DFT results

compound, space group, system, functional, remark, ΔE relative to Pnma [meV/atom]
NiSi, P63/mmc, -, PBEsol, doubtful: it includes the strain energy of another functional's geometry, 106.0
BiF3, Fm-3m, starting from the P-43m structure, SevenNet-0+D3(BJ) (machine-learned potential), -, 230.2
SnSe, P63/mmc, -, RPBE, doubtful: it includes the strain energy of another functional's geometry, 61.44
Mg2SiO4, P-3m1, starting from the P-3m1 structure, SevenNet-l3i5 (machine-learned potential), -, 60.71
K2NiF4-type Ca2SiO4, -, -, r2SCAN+rVV10, doubtful: it includes the strain energy of another functional's geometry, 117.1
ZrSi, P63/mmc, -, r2SCAN, doubtful: it includes the strain energy of another functional's geometry, 635.3
δ-HAlO2, Pnnm, -, r2SCAN+D3(BJ), doubtful: it includes the strain energy of another functional's geometry, 32.45
SrSnO3, Imma, -, PBE, -, 6.07
AgTe, Fm-3m, -, LDA, doubtful: it includes the strain energy of another functional's geometry, -48.39
MoO3-II, -, -, LDA, -, 0.01
cubic GeSe, -, -, SCAN, doubtful: it includes the strain energy of another functional's geometry, 1.19
BaCl2, P-62m, -, LDA, doubtful: it includes the strain energy of another functional's geometry, 0.91
BaI2, P-3m1, -, PET-OMAD-S+D3(BJ) (machine-learned potential), -, 122.3
SbOF, P21/c, -, PBE+D3(BJ), -, 43.19
CaH2, Fm-3m, -, r2SCAN, doubtful: it includes the strain energy of another functional's geometry, 25.03
rock-salt GeS, Fm-3m, -, rev-vdW-DF2, -, 45.54
PtSi, P63/mmc, -, SCAN, doubtful: it includes the strain energy of another functional's geometry, 71.22
BaH2, Fm-3m, -, PBE+D3, doubtful: it includes the strain energy of another functional's geometry, 40.40
Rh2O3(II)-type In2O3, -, -, PBEsol, doubtful: it includes the strain energy of another functional's geometry, -169.4
PdSi, I4/mcm, -, LAK, doubtful: it includes the strain energy of another functional's geometry, 27.68
hexagonal AlYO3, P63/mmc, -, r2SCAN, -, 113.1
Al2SiO5, Cmcm, -, r2SCAN, -, 105.1
GeF2, P212121, -, rev-vdW-DF2, -, -12.87
CaCO3, P321, -, LDA, doubtful: it includes the strain energy of another functional's geometry, -6.17
MnLiPO4, I-4, -, PBE+U, doubtful: it includes the strain energy of another functional's geometry, 20.10
TiO2(B), C2/m, -, MACE-MPA-0 (machine-learned potential), doubtful, 0.17
ZrPbO3, Amm2, -, MACE-MPA-0 (machine-learned potential), -, -0.69
cubic TaKO3, -, starting from the R3c structure, r2SCAN+rVV10, doubtful: it includes the strain energy of another functional's geometry, -308.2
alpha-Ti2O3, -, -, PBEsol, doubtful: it includes the strain energy of another functional's geometry, 17.45